| formula | space group | case | theory | remark | result |
|---|---|---|---|---|---|
| a-InGaZnO (In:Ga:Zn = 10:1:1) | - | In atom (neighbours O at 2.02, 2.10, 2.11, 2.12 and 2.33 Å; nearest metal In at 3.09 Å; 4.46 Å from the defect) at an O vacancy (charge +1; the missing O was bonded to 3 In; nearest metals In at 2.2 Å, In at 2.3 Å, In at 2.8 Å, Zn at 3.6 Å and In at 3.7 Å) | r2SCAN | a learned potential made the glass; it may ionize in a larger cell; this form is never the stable one in HSE06 | s-orbital spin population in the atom's PAW sphere 0.003 electrons; l = 1 projected spin population in the atom's PAW augmentation sphere 0.002 electrons; d-orbital spin population in the atom's PAW sphere 0.001 electrons |
| Re cluster with 2 atoms on Cu(111) | - | most stable horizontal arrangement | r2SCAN+rVV10 | - | minimum Re–Re distance within the cluster 2.19 angstrom; closest contact with a surface Cu atom 2.47 angstrom; cluster charge by Bader (QTAIM) partitioning 0.16 e; Hirshfeld-partitioned net spin moment on the supported cluster 0.0 μB; E$_{adh}$ (vs. isolated cluster at its as-adsorbed geometry, positive if bound) 5.80 eV |
| gas-phase dissociative electron attachment e⁻ + Zr(OMe)4(NCMe) → Zr(OMe)3(NCMe)⁻ + OCH3 | - | NCMe: acetonitrile | B2GP-PLYP-D3(BJ)//ωB97X-D3(BJ) | not checked against measurements | thermodynamic threshold (T = 0 K) 2.81 eV |
| amorphous Al$_2$O$_3$ sandwiched between TiN(001) electrodes with 5.2 additional O atoms/nm² | - | O atom (bonded to 1 Si at 1.71 Å and 2 Al at 2.00 Å; bonded to the added Si; 3.8 Å into the amorphous Al2O3 from the electrode's outer plane) at Si on Al's site (2.2 Å into the amorphous Al2O3 from the electrode's outer plane) in a stack | r2SCAN ΔSCF | atoms' shifts narrowly missed their lab check; one small model of the interface; the stack has a lower, rebuilt form; the shift's zero is unsure by a few tenths of an eV | ΔBE(O 1s) vs. the defect-free a-Al$_2$O$_3$ average at 3–5.5 Å from the metal -0.04 eV |
| clean Si(100)-p(2×2) with buckled dimers | - | band of the symmetric N-C stretch of CH3 bonded to N (the lower in wavenumber of 2 such; one mode per cell) at the reacting site after the step HfCp(NMe2)3 → Hf(C5H5)(NMe2)2* + NMe2*, cell area 1.2 nm² | r2SCAN+rVV10 | not checked against measurements; the product may have lower forms | per-cell infrared absorption intensity for light polarized normal to the surface 3.5 km/mol |
| a-InGaZnO (In:Ga:Zn = 3:2:1) | - | O atom (bonded to 3 In at 2.09 to 2.16 Å), quenched structure 4, no defects | HSE06 on r2SCAN geometries | such values missed their lab check; a learned potential made the glass | ¹⁷O quadrupole coupling constant (C_Q) 3.31 MHz |
| α-alumina | R-3c | Y-on-Al substitution neighboring a C-on-O substitution (YAl–CO), charge 0, spin 1, about C1 symmetry, nucleus: C with 3 Al at 1.93 to 2.10 Å and 1 Y at 2.35 Å, part of the defect and with the most spin | HSE06 | - | A$_{iso}$(¹³C) 28.6 MHz; b(¹³C) (where A∥ = a + 2b) -35.0 MHz; integrated spin magnetization in the atom's Voronoi volume 1.478 electrons; s-orbital spin population in the atom's PAW sphere 0.035 electrons; local p-channel spin population (PAW-sphere projection) 0.764 electrons |
| atomically adsorbed chlorine on N(CH$_3$)$_2$-covered NbSi$_2$(10-12) (Si-terminated, initial N(CH$_3$)$_2$ coverage 3.9/nm²) | - | surface cell area 1.53 nm² | rev-vdW-DF2 | the surface itself rearranges | net Bader charge of the adsorbate -0.65 e; work function shift upon adsorption 0.02 eV; wavenumber of the stiffest harmonic adsorbate mode 238 1/cm |
| Si-O scission of Si(C$_6$H$_5$)(OH)$_2$-OSiH$_3$ by OH⁻ in water, modelling a low-k film or a silane-derived monolayer | - | 1 M etchant, 3 more waters treated explicitly, associative channel | ωB97M-V/C-PCM//B3LYP-D4 | this method missed its lab check; the change with temperature is unreliable | log10 k (Eyring, per bond, k in s⁻¹, 80 °C, 1 M etchant) 6.2 |
| gas-phase conversion of MoO$_2$(CH$_3$O)Cl to MoO$_2$(CH$_3$O)$_2$ via protonolysis by CH$_3$OH with release of HCl | - | - | ωB97X-D3(BJ) | - | entropy of activation at 298 K with respect to the free reactants (singlet channel, 1 bar standard state) -173.4 J/(mol K); zero-point energy correction to the activation enthalpy from separated reactants (singlet pathway) -8.6 kJ mol⁻¹ |
| bilayer of GaSe-type Ga2SSe (Se-Ga-Ga-S from the bottom) on GaSe sliding from AbbA BaaB to AbbA CbbC stacking | - | stacking order: bottom → top, anions: uppercase, in-plane lattices: strained to match | HSE06-D3(BJ) on r2SCAN+rVV10 geometries | not checked against measurements | electrostatic potential step change (top − bottom, in vacuum) 0.3 mV; reversible 2D polarisation P$_⊥$ (half the absolute change in perpendicular dipole moment per unit area) 0.001 pC/m |
| clean GaAs(110), strained by +3.0% in its plane | - | reaction Ga(CH3)3(g) → Ga(CH3)2* + CH3* (dissociative adsorption; Ga(CH3)2 goes to the As atom and CH3 to the Ga atom) at two bonded surface atoms (bare Ga and bare As), 1.44 nm² cell | r2SCAN+rVV10 | - | ΔZPE_ads before reaction 0.03 eV; change in the product's energy relative to the separated reactants on including ZPE 0.05 eV |